DFT results

According to BEEF-vdW, a (110) film of FeIr4Zn (about 8 Å thick, with Mn for the outermost Fe) has a work function Φ of 5.32 eV.
According to optB88-vdW, In3Al3NP5 (P3m1) has a calculated electronic gap between occupied and empty levels of 0.000 eV.
According to SCAN0, chalcopyrite AgInTe2 has a calculated maximum bandgap in the neighbourhood of the Fermi energy of 1.669 eV and a calculated electronic gap between occupied and empty levels of 1.669 eV. In the lab, it shows a band gap of 0.95 eV (300 K, thermal gap).
At the GGA-PBEsol level, Fe at the Pd position in SrZrPdTe3 (P21/m) (1 of 4 replaced) shows a substitutional energy of 1.37 eV.
According to HSE06 hybrid DFT, Ni at the Ca position in CaAl2O4 (P21/m) (1 of 4 replaced) has a calculated maximum bandgap in the neighbourhood of the Fermi energy of 4.343 eV, a calculated electronic gap between occupied and empty levels of 4.343 eV, a net spin magnetic moment per cell of 2 Bohr magnetons and a largest atomic spin magnetic moment of 1.728 Bohr magnetons.
According to GGA-PBEsol, a (1 1 0) slab of Rb2PdF3Cl (Amm2) (3.5-Å-thick slab) has a surface formation energy of 0.15 J/m².
At the SCAN+rVV10 level, a (1 0 0) slab of ErOs2Si2 (I4/mmm) (4.1-Å-thick slab) shows a total magnetic moment per atom of 0.77 μ_B/atom.
According to PET-OMat-S (machine-learned potential), neutral interstitial Ba in Ba5SnS6 (C2/m) (36-atom supercell, referenced to the pure elements) has a defect formation energy of 0.06 eV.
At the AM05 level, Fe at the Mg position (4-fold site) in Mg2Mo3O8 (P63mc) (1 of 4 replaced) (remark: doubtful: it includes the strain energy of another functional's geometry) shows a substitutional energy of 3.74 eV.
At the r2SCAN meta-GGA level, a neutral Pt vacancy in BaPtAl6 (P4/mmm) (32-atom cell) shows a density of states N(E) averaged over approximately EF ± 0.4 eV of 0.295 states/eV per atom.
At the DFT-LDA level, the (010) surface of BeHg5Te6 (Cm) (13.5 Å film) shows a valence band maximum below the vacuum level of 5.07 eV.
According to GGA-PBEsol, a neutral Pd vacancy (site 2 of 3) in Fe4PtPd3 (Cmmm) (simulation box of 32 atoms) has a density of states N(E) averaged over approximately EF ± 0.4 eV of 0.800 states/eV per atom, a spin polarization P close to the Fermi level of -53.98 %, a net spin magnetic moment per cell of 51.73 Bohr magnetons and a largest atomic spin magnetic moment of 2.959 Bohr magnetons.
At the HSE06 hybrid DFT level, a neutral Hf interstitial in HfPd8Al2 (Immm) (33-atom cell) shows a density of states N(E) averaged over approximately EF ± 0.4 eV of 0.232 states/eV per atom.
At the r2SCAN meta-GGA level, Fe substituting for Co in CoNi2Ga3 (P4/mmm) (1 in 4) shows a unit-cell edge length a of 2.821 Å, a unit-cell parameter c of 8.892 Å, a mean dopant-site bond length (CN = 8) of 2.460 Å and a volume change per atom of 0.046 %.
At the LAK level, Zr3C2 (R-3m) shows a density of states N(E) averaged over approximately EF ± 0.4 eV of 0.477 states/eV per atom.
At the SCAN+rVV10 level, anti-CdI2-type Ti2O shows a density of states N(E) averaged over approximately EF ± 0.4 eV of 0.361 states/eV per atom.
At the r²SCAN+D3(BJ)-ATM level, a neutral Te vacancy (site 2 of 7) in HgZn6Te7 (P1) (simulation box of 28 atoms) shows a calculated maximum bandgap in the neighbourhood of the Fermi energy of 1.373 eV and a calculated electronic gap between occupied and empty levels of 1.373 eV.
According to HSE06 hybrid DFT, a neutral Cd vacancy (next to 3 Se and 1 Te) in Cd3ZnSe2Te2 (R3m) (32-atom supercell, referenced to the pure elements) (remark: doubtful: it includes the strain energy of another functional's geometry) has a defect formation energy of 4.01 eV.
According to GGA-PBEsol, a neutral Ag vacancy in tetragonal CsAgCl2 (simulation box of 32 atoms) (remark: doubtful) has a net spin magnetic moment per cell of 0.413 Bohr magnetons and a largest atomic spin magnetic moment of 0.049 Bohr magnetons.
At the r2SCAN meta-GGA level, a (1 0 0) slab of ordered Mg0.4Cd0.6Te (C2) (10.2-Å-thick slab) shows a mean nearest-neighbor separation of 2.709 Å, a film thickness t from the outermost nuclear positions of 9.812 Å and a minimum interatomic distance of 2.609 Å.
According to r²SCAN+SOC, the (10-10) surface of Y2Pt4InAl (P-3m1) (3.8 Å film) (remark: doubtful: it includes the strain energy of another functional's geometry) has a surface formation energy of 1.86 J/m².
According to r2SCAN meta-GGA, the (101) surface of PtAl4Ge (P4/mmm) (6.9 Å film) has a density of states N(E) averaged over approximately EF ± 0.2 eV of 0.204 states/eV per atom.
According to r2SCAN meta-GGA, a (11-20) slab of CuAlSe2 (R3m) (9.9-Å-thick slab) has a surface formation energy of 0.29 J/m².
At the r2SCAN meta-GGA level, a (10-10) slab of Sc2C (P-3m1) (8.5-Å-thick slab) shows a density of states N(E) averaged over approximately EF ± 0.2 eV of 1.008 states/eV per atom.